α-quartz SiO2(10-10) surface with 7.6 vicinal Si-OH groups per nm², etch step (*O)2Si(OH)2 + H2O(g) → (*O)Si(OH)3 + *OH (H2O breaking the Si-O back bond; once the site has reacted with 1 H2O), cell area 1.31 nm² | r2SCAN+rVV10 (remark: charges from the smooth valence density) | AIM atomic charge of the reacting Si at the TS geometry 3.23 e | AIM atomic charge of the reacting H at the TS geometry 0.70 e